Calculated properties

formula; symmetry; functional; reflectance (450 nm) [%]; reflectance (550 nm) [%]; reflectance (633 nm) [%]; reflectance (650 nm) [%]
tetragonal SrRuAgP; P4/nmm, no. 129; r²SCAN; 37; 42; 52; 52
orthorhombic CaLaAu10; Pmmm, no. 47; r²SCAN; 48; 53; 66; 66
BaAg2Ga6; Immm; r²SCAN; 60; 61; 60; 60
tetragonal La12ZnAl3; P4/mmm, no. 123; r²SCAN; 70; 72; 71; 70
rhombohedral Cu4Zn3Ga2; R-3m, no. 166; r²SCAN; 59; 57; 66; 66
tetragonal Sr2Zn4AlSn3; P-4m2, no. 115; r²SCAN; 58; 57; 52; 52
tetragonal Ba2Ag4SnSb3; P-4m2, no. 115; r²SCAN+rVV10; 43; 39; 34; 35
tetragonal Ru5Rh4; I4/mmm, no. 139; r²SCAN; 77; 79; 79; 79
Zr3Pd2Al4; C2/m; r²SCAN; 45; 50; 53; 53
tetragonal Mg3Pt4Ga; I4/mmm, no. 139; r²SCAN; 54; 55; 59; 59
trigonal Zr3SnCN; P-3m1, no. 164; r²SCAN; 51; 57; 57; 57
orthorhombic ScNbMo14; Cmmm, no. 65; r²SCAN; 59; 59; 63; 63